Relaxed structures from a DFT study of Co on Si's site at the Lomer edge dislocation in Si (Fd-3m)

They can include metastable forms and reference structures, such as a clean host or a free molecule. Learned potentials proposed many of the starting structures, and made any amorphous part.

The defect in the dipole's cell (CoSi559, charge -2, net moment 3 μB), relaxed in r2SCAN:
560
Lattice="19.118 -19.3038 -1.9265 19.1181 19.3038 1.9234 0 0 15.3992" pbc="T T T"
Si 25.294 -4.685 -0.084
Si 19.197 -17.248 -0.002
Si 21.214 -15.864 -0.002
Si 17.386 -15.842 -0.002
Si 15.895 -11.679 -0.002
Si 19.631 -11.736 -0.003
Si 23.47 -11.726 -0.003
Si 12.127 -11.557 -0.002
Si 25.449 -10.358 -0.006
Si 10.193 -10.294 -0.001
Si 14.05 -10.293 -0.002
Si 17.784 -10.317 -0.003
Si 21.552 -10.338 -0.005
Si 8.274 -6.473 -0.001
Si 12.118 -6.471 -0.001
Si 15.833 -6.305 -0.002
Si 19.549 -6.181 -0.005
Si 23.431 -6.142 0.002
Si 27.323 -6.018 0.004
Si 31.263 -6.024 -0.004
Si 10.195 -5.239 -0.001
Si 6.491 -5.023 -0.001
Si 13.902 -5.022 -0.002
Si 17.587 -4.813 -0.005
Si 21.416 -4.795 -0.019
Si 33.334 -4.738 -0.005
Si 29.299 -4.567 -0.017
Si 9.004 -1.243 -0.001
Si 11.386 -1.243 -0.001
Si 5.41 -0.764 0
Si 14.98 -0.762 -0.002
Si 1.539 -0.708 0
Si 18.854 -0.705 -0.007
Si 22.697 -0.682 -0.042
Si 35.901 -0.665 -0.004
Si 26.659 -0.578 -0.038
Si 31.959 -0.547 -0.009
Si 18.845 -18.592 1.923
Si 17.578 -14.485 1.923
Si 21.394 -14.493 1.923
Si 19.529 -13.105 1.922
Si 23.395 -13.131 1.921
Si 15.823 -12.993 1.923
Si 10.195 -9.012 1.924
Si 14.053 -9.008 1.923
Si 17.789 -8.979 1.922
Si 21.555 -8.955 1.926
Si 25.449 -8.925 1.922
Si 29.308 -8.926 1.926
Si 8.262 -7.748 1.924
Si 12.127 -7.747 1.923
Si 15.897 -7.621 1.922
Si 19.633 -7.557 1.918
Si 23.467 -7.564 1.913
Si 27.38 -7.477 1.913
Si 10.195 -3.992 1.924
Si 6.583 -3.721 1.924
Si 13.809 -3.72 1.923
Si 17.397 -3.456 1.92
Si 21.228 -3.434 1.912
Si 25.163 -3.368 1.891
Si 33.457 -3.339 1.92
Si 29.298 -3.111 1.913
Si 8.506 -2.477 1.924
Si 11.884 -2.478 1.924
Si 4.986 -2.098 1.924
Si 15.407 -2.097 1.922
Si 19.208 -2.051 1.917
Si 23.068 -2.016 1.9
Si 35.564 -2.019 1.921
Si 27.041 -1.898 1.908
Si 31.557 -1.896 1.918
Si 7.938 1.898 1.924
Si 12.449 1.896 1.924
Si 3.937 2.024 1.924
Si 16.451 2.022 1.922
Si 20.298 2.059 1.923
Si 24.102 2.085 1.91
Si 34.518 2.099 1.921
Si 27.62 2.477 1.918
Si 30.995 2.473 1.918
Si 10.194 3.113 1.924
Si 6.043 3.346 1.923
Si 14.345 3.343 1.924
Si 18.289 3.443 1.927
Si 22.117 3.454 1.923
Si 25.694 3.715 1.922
Si 32.917 3.719 1.921
Si 29.308 3.991 1.923
Si 8.255 7.49 1.923
Si 12.127 7.487 1.924
Si 16.033 7.573 1.924
Si 19.878 7.562 1.923
Si 23.612 7.62 1.922
Si 27.38 7.744 1.922
Si 10.193 8.934 1.923
Si 14.055 8.939 1.923
Si 17.954 8.957 1.924
Si 21.723 8.983 1.923
Si 25.456 9.008 1.923
Si 23.681 12.994 1.923
Si 16.108 13.14 1.924
Si 19.975 13.109 1.924
Si 18.111 14.498 1.923
Si 21.928 14.487 1.923
Si 19.196 -17.248 3.848
Si 21.213 -15.865 3.847
Si 17.384 -15.843 3.847
Si 15.894 -11.68 3.848
Si 23.469 -11.729 3.847
Si 12.127 -11.556 3.849
Si 25.448 -10.361 3.845
Si 10.193 -10.293 3.849
Si 14.05 -10.292 3.848
Si 17.783 -10.318 3.847
Si 21.547 -10.346 3.848
Si 8.274 -6.472 3.849
Si 12.117 -6.471 3.848
Si 15.831 -6.307 3.848
Si 19.538 -6.192 3.846
Si 23.402 -6.165 3.842
Si 27.343 -6.033 3.843
Si 31.267 -6.032 3.846
Si 10.195 -5.238 3.849
Si 6.491 -5.023 3.849
Si 13.901 -5.022 3.848
Si 17.584 -4.813 3.846
Si 21.401 -4.801 3.841
Si 25.286 -4.726 3.839
Si 33.331 -4.738 3.846
Si 29.304 -4.567 3.842
Si 9.004 -1.243 3.848
Si 11.387 -1.244 3.849
Si 5.41 -0.765 3.849
Si 14.982 -0.764 3.847
Si 1.538 -0.708 3.849
Si 18.855 -0.711 3.845
Si 22.724 -0.678 3.835
Si 35.899 -0.666 3.846
Si 26.661 -0.553 3.838
Si 31.954 -0.546 3.844
Si 7.546 0.546 3.849
Si 12.845 0.545 3.848
Si 3.602 0.669 3.849
Si 16.79 0.668 3.847
Si 20.663 0.712 3.844
Si 24.527 0.762 3.844
Si 34.089 0.766 3.846
Si 28.112 1.242 3.845
Si 30.496 1.244 3.846
Si 10.192 4.576 3.849
Si 6.169 4.744 3.849
Si 14.217 4.741 3.849
Si 21.927 4.813 3.847
Si 25.606 5.018 3.846
Si 33.014 5.022 3.846
Si 29.312 5.238 3.847
Si 8.231 6.041 3.848
Si 12.156 6.038 3.849
Si 19.976 6.194 3.849
Si 23.679 6.308 3.848
Si 27.389 6.469 3.847
Si 31.232 6.473 3.847
Si 17.953 10.348 3.849
Si 21.723 10.32 3.848
Si 25.457 10.293 3.848
Si 14.052 10.375 3.848
Si 16.036 11.736 3.848
Si 19.878 11.741 3.848
Si 23.613 11.68 3.848
Si 12.126 11.826 3.845
Si 22.116 15.845 3.848
Si 18.288 15.87 3.848
Si 20.307 17.251 3.848
Si 19.627 -11.742 3.85
Si 18.107 4.811 3.851
Si 16.108 6.171 3.85
Si 18.845 -18.592 5.773
Si 17.575 -14.489 5.773
Si 21.394 -14.494 5.772
Si 19.525 -13.111 5.773
Si 23.395 -13.132 5.772
Si 15.823 -12.994 5.774
Si 10.195 -9.012 5.774
Si 14.052 -9.008 5.774
Si 17.786 -8.982 5.773
Si 21.554 -8.953 5.772
Si 25.447 -8.928 5.772
Si 29.308 -8.924 5.772
Si 8.262 -7.748 5.774
Si 12.127 -7.747 5.774
Si 15.896 -7.62 5.773
Si 19.63 -7.558 5.772
Si 23.468 -7.559 5.772
Si 27.374 -7.475 5.772
Si 10.195 -3.992 5.774
Si 6.583 -3.721 5.774
Si 13.809 -3.72 5.773
Si 17.395 -3.458 5.773
Si 21.221 -3.438 5.772
Si 25.157 -3.347 5.772
Si 33.456 -3.34 5.772
Si 29.302 -3.112 5.772
Si 8.506 -2.477 5.773
Si 11.884 -2.478 5.774
Si 4.985 -2.099 5.774
Si 15.406 -2.098 5.773
Si 19.205 -2.052 5.773
Si 23.058 -2.016 5.772
Si 35.564 -2.019 5.771
Si 27.047 -1.892 5.772
Si 31.559 -1.894 5.772
Si 7.938 1.897 5.774
Si 12.451 1.895 5.773
Si 3.936 2.023 5.774
Si 16.453 2.02 5.773
Si 20.31 2.05 5.773
Si 24.103 2.092 5.773
Si 34.516 2.098 5.771
Si 27.622 2.476 5.771
Si 30.996 2.475 5.772
Si 10.195 3.112 5.773
Si 6.043 3.345 5.773
Si 14.347 3.342 5.773
Si 18.293 3.437 5.773
Si 22.119 3.458 5.773
Si 25.697 3.718 5.772
Si 32.918 3.721 5.772
Si 29.309 3.992 5.772
Si 8.255 7.488 5.774
Si 12.129 7.484 5.776
Si 16.032 7.575 5.774
Si 19.878 7.562 5.773
Si 23.612 7.621 5.773
Si 27.38 7.744 5.772
Si 10.196 8.928 5.774
Si 14.054 8.939 5.773
Si 17.954 8.957 5.774
Si 21.723 8.984 5.773
Si 25.456 9.008 5.773
Si 23.68 12.994 5.773
Si 16.106 13.139 5.773
Si 19.973 13.11 5.773
Si 18.109 14.498 5.773
Si 21.927 14.487 5.773
Si 19.197 -17.248 7.698
Si 21.214 -15.865 7.697
Si 17.385 -15.843 7.698
Si 15.894 -11.68 7.699
Si 19.627 -11.742 7.695
Si 23.469 -11.729 7.697
Si 12.126 -11.557 7.699
Si 25.448 -10.361 7.699
Si 10.193 -10.294 7.699
Si 14.05 -10.293 7.699
Si 17.783 -10.318 7.699
Si 21.547 -10.346 7.696
Si 8.274 -6.472 7.699
Si 12.117 -6.471 7.699
Si 15.831 -6.307 7.699
Si 19.538 -6.192 7.699
Si 23.402 -6.165 7.703
Si 27.343 -6.034 7.702
Si 31.267 -6.032 7.699
Si 10.195 -5.238 7.699
Si 6.491 -5.023 7.699
Si 13.901 -5.022 7.699
Si 17.584 -4.813 7.699
Si 21.401 -4.801 7.703
Si 25.286 -4.726 7.704
Si 33.331 -4.738 7.698
Si 29.304 -4.567 7.702
Si 9.004 -1.243 7.698
Si 11.387 -1.244 7.699
Si 5.41 -0.764 7.699
Si 14.982 -0.764 7.699
Si 1.537 -0.708 7.699
Si 18.855 -0.711 7.701
Si 22.724 -0.678 7.71
Si 35.899 -0.666 7.697
Si 26.661 -0.553 7.706
Si 31.954 -0.546 7.7
Si 7.546 0.546 7.699
Si 12.845 0.545 7.699
Si 3.602 0.669 7.699
Si 16.79 0.668 7.699
Si 20.663 0.712 7.701
Si 24.527 0.762 7.702
Si 34.089 0.766 7.697
Si 28.112 1.243 7.698
Si 30.496 1.244 7.699
Si 10.193 4.574 7.699
Si 6.168 4.743 7.698
Si 14.218 4.739 7.699
Si 18.108 4.811 7.696
Si 21.928 4.813 7.7
Si 25.606 5.018 7.699
Si 33.014 5.022 7.698
Si 29.312 5.237 7.697
Si 8.231 6.038 7.698
Si 12.158 6.034 7.698
Si 16.108 6.171 7.697
Si 19.976 6.194 7.698
Si 23.679 6.308 7.697
Si 27.389 6.468 7.698
Si 31.231 6.473 7.696
Si 17.952 10.348 7.699
Si 21.722 10.32 7.698
Si 25.457 10.293 7.698
Si 14.052 10.374 7.699
Si 16.035 11.736 7.699
Si 19.877 11.741 7.698
Si 23.613 11.68 7.698
Si 12.127 11.826 7.699
Si 22.116 15.844 7.698
Si 18.288 15.87 7.698
Si 20.306 17.251 7.698
Si 18.846 -18.592 9.623
Si 17.578 -14.485 9.623
Si 21.394 -14.493 9.622
Si 19.529 -13.105 9.623
Si 23.395 -13.131 9.623
Si 15.823 -12.994 9.624
Si 10.195 -9.012 9.624
Si 14.053 -9.008 9.623
Si 17.789 -8.979 9.624
Si 21.555 -8.955 9.618
Si 25.449 -8.925 9.623
Si 29.309 -8.926 9.618
Si 8.262 -7.748 9.624
Si 12.127 -7.747 9.623
Si 15.897 -7.621 9.624
Si 19.633 -7.557 9.627
Si 23.467 -7.564 9.632
Si 27.38 -7.477 9.632
Si 10.195 -3.992 9.624
Si 6.583 -3.721 9.624
Si 13.809 -3.72 9.624
Si 17.397 -3.456 9.625
Si 21.228 -3.434 9.633
Si 33.457 -3.339 9.624
Si 29.298 -3.111 9.631
Si 8.506 -2.477 9.623
Si 11.884 -2.478 9.624
Si 4.986 -2.098 9.624
Si 15.407 -2.097 9.624
Si 19.209 -2.051 9.629
Si 23.068 -2.016 9.646
Si 35.564 -2.019 9.622
Si 27.041 -1.898 9.635
Si 31.557 -1.895 9.626
Si 7.938 1.897 9.624
Si 12.449 1.896 9.624
Si 3.937 2.023 9.624
Si 16.451 2.022 9.624
Si 20.298 2.059 9.623
Si 24.102 2.085 9.636
Si 34.517 2.098 9.622
Si 27.62 2.477 9.625
Si 30.995 2.473 9.627
Si 10.194 3.112 9.624
Si 6.043 3.345 9.624
Si 14.346 3.342 9.624
Si 18.289 3.443 9.619
Si 22.117 3.454 9.623
Si 25.694 3.715 9.623
Si 32.917 3.719 9.623
Si 29.308 3.991 9.622
Si 8.255 7.487 9.623
Si 12.129 7.483 9.621
Si 16.034 7.572 9.623
Si 19.878 7.561 9.623
Si 23.612 7.62 9.623
Si 27.38 7.744 9.623
Si 10.196 8.928 9.623
Si 14.055 8.937 9.623
Si 17.955 8.956 9.623
Si 21.723 8.983 9.622
Si 25.456 9.008 9.622
Si 23.68 12.994 9.622
Si 16.106 13.139 9.624
Si 19.973 13.11 9.623
Si 18.109 14.498 9.623
Si 21.927 14.487 9.623
Si 25.164 -3.368 9.652
Si 19.197 -17.248 11.547
Si 21.214 -15.865 11.547
Si 17.386 -15.842 11.547
Si 15.895 -11.679 11.548
Si 19.631 -11.736 11.548
Si 23.47 -11.727 11.547
Si 12.127 -11.557 11.548
Si 25.449 -10.359 11.55
Si 10.193 -10.294 11.548
Si 14.05 -10.293 11.548
Si 17.784 -10.317 11.549
Si 21.552 -10.339 11.549
Si 8.274 -6.473 11.549
Si 12.118 -6.471 11.548
Si 15.833 -6.305 11.548
Si 19.549 -6.181 11.55
Si 23.431 -6.142 11.542
Si 27.324 -6.018 11.541
Si 31.263 -6.025 11.548
Si 10.195 -5.239 11.549
Si 6.491 -5.023 11.549
Si 13.902 -5.022 11.549
Si 17.588 -4.813 11.55
Si 33.334 -4.738 11.549
Si 9.004 -1.243 11.548
Si 11.386 -1.244 11.549
Si 5.41 -0.764 11.549
Si 14.98 -0.762 11.548
Si 1.539 -0.708 11.549
Si 35.901 -0.665 11.546
Si 7.546 0.546 11.549
Si 12.844 0.546 11.549
Si 3.603 0.669 11.549
Si 16.789 0.669 11.549
Si 20.662 0.719 11.54
Si 34.089 0.765 11.546
Si 28.102 1.229 11.543
Si 30.488 1.236 11.55
Si 10.192 4.575 11.548
Si 6.169 4.744 11.548
Si 14.216 4.741 11.549
Si 18.108 4.809 11.548
Si 21.927 4.811 11.549
Si 25.607 5.016 11.549
Si 33.014 5.021 11.547
Si 29.31 5.235 11.548
Si 8.231 6.041 11.549
Si 12.156 6.038 11.549
Si 16.109 6.17 11.548
Si 19.976 6.193 11.548
Si 23.679 6.305 11.547
Si 27.388 6.468 11.547
Si 31.23 6.471 11.547
Si 17.953 10.348 11.548
Si 21.723 10.319 11.547
Si 25.457 10.292 11.547
Si 14.052 10.374 11.548
Si 16.036 11.735 11.549
Si 19.878 11.741 11.548
Si 23.613 11.68 11.547
Si 22.116 15.845 11.548
Si 18.288 15.87 11.548
Si 20.307 17.251 11.548
Si 21.417 -4.796 11.564
Si 25.295 -4.685 11.627
Si 29.299 -4.567 11.561
Si 18.854 -0.705 11.553
Si 22.698 -0.682 11.587
Si 26.659 -0.578 11.583
Si 31.958 -0.547 11.553
Si 24.521 0.739 11.553
Si 12.127 11.825 11.552
Si 18.847 -18.592 13.473
Si 17.578 -14.485 13.472
Si 21.395 -14.493 13.472
Si 19.529 -13.105 13.472
Si 23.395 -13.13 13.472
Si 15.823 -12.994 13.473
Si 10.195 -9.012 13.473
Si 14.054 -9.007 13.473
Si 17.79 -8.978 13.473
Si 21.565 -8.942 13.471
Si 25.449 -8.918 13.472
Si 29.302 -8.915 13.472
Si 8.262 -7.748 13.473
Si 12.127 -7.747 13.473
Si 15.898 -7.62 13.473
Si 19.635 -7.555 13.472
Si 23.474 -7.543 13.472
Si 27.374 -7.461 13.472
Si 10.194 -3.992 13.473
Si 6.584 -3.721 13.474
Si 13.806 -3.719 13.473
Si 17.394 -3.451 13.472
Si 21.252 -3.393 13.472
Co 25.17 -3.322 13.471
Si 33.474 -3.336 13.472
Si 29.3 -3.079 13.472
Si 8.506 -2.477 13.473
Si 11.882 -2.478 13.474
Si 4.987 -2.098 13.474
Si 15.403 -2.097 13.473
Si 19.21 -2.057 13.473
Si 23.151 -2.05 13.472
Si 27.032 -1.984 13.471
Si 35.575 -2.021 13.471
Si 31.574 -1.908 13.472
Si 7.938 1.898 13.473
Si 12.448 1.897 13.473
Si 3.937 2.024 13.474
Si 16.45 2.023 13.473
Si 20.302 2.053 13.472
Si 24.101 2.083 13.473
Si 34.518 2.099 13.471
Si 27.62 2.468 13.471
Si 30.994 2.472 13.472
Si 10.194 3.113 13.473
Si 6.043 3.346 13.473
Si 14.344 3.343 13.474
Si 18.291 3.438 13.473
Si 22.118 3.452 13.473
Si 25.695 3.71 13.472
Si 32.916 3.718 13.471
Si 29.305 3.986 13.472
Si 8.255 7.49 13.474
Si 12.127 7.487 13.474
Si 16.033 7.573 13.473
Si 19.878 7.562 13.473
Si 23.612 7.62 13.472
Si 27.38 7.744 13.472
Si 10.193 8.934 13.475
Si 14.055 8.939 13.474
Si 17.954 8.956 13.473
Si 21.723 8.983 13.472
Si 25.456 9.007 13.472
Si 23.681 12.994 13.472
Si 16.108 13.139 13.473
Si 19.975 13.109 13.473
Si 18.111 14.498 13.473
Si 21.928 14.487 13.473
Si 7.546 0.546 15.398
Si 12.844 0.546 15.398
Si 3.603 0.669 15.399
Si 16.789 0.669 15.397
Si 20.662 0.719 15.404
Si 24.521 0.738 15.392
Si 34.09 0.766 15.396
Si 28.103 1.229 15.399
Si 30.488 1.236 15.395
Si 10.192 4.576 15.398
Si 6.169 4.745 15.398
Si 14.216 4.742 15.398
Si 18.108 4.809 15.398
Si 21.927 4.811 15.397
Si 25.607 5.016 15.395
Si 33.014 5.021 15.396
Si 29.31 5.235 15.396
Si 8.232 6.041 15.398
Si 12.156 6.038 15.398
Si 16.109 6.17 15.398
Si 19.976 6.193 15.398
Si 23.679 6.306 15.397
Si 27.388 6.468 15.397
Si 31.23 6.471 15.396
Si 17.953 10.348 15.398
Si 21.723 10.32 15.397
Si 25.457 10.292 15.397
Si 14.051 10.376 15.398
Si 16.035 11.736 15.398
Si 19.878 11.741 15.398
Si 23.613 11.68 15.397
Si 12.125 11.828 15.398
Si 22.119 15.844 15.398
Si 18.297 15.87 15.398
Si 20.311 17.251 15.398
